{"compound": "Zr3Ta3In4", "space_group": "Amm2", "method": "DFT-PBE", "D_calc [g/cc]": 9.992, "average distance from each atom to its closest neighbor [angstrom]": 2.829, "cell length a [angstrom]": 3.668, "lattice parameter b [angstrom]": 10.71, "lattice parameter c [angstrom]": 10.79, "In-site bond distance averaged over the first neighbor shell [angstrom]": 2.987}
{"compound": "CdSeSnTe", "space_group": "#8", "method": "DFT-PBEsol", "D_calc [g/cc]": 6.864, "average distance from each atom to its closest neighbor [angstrom]": 2.881, "cell length a [angstrom]": 13.99, "lattice parameter b [angstrom]": 4.250, "lattice parameter c [angstrom]": 7.247, "angle between the a and c axes of the conventional cell [degrees]": 100.5}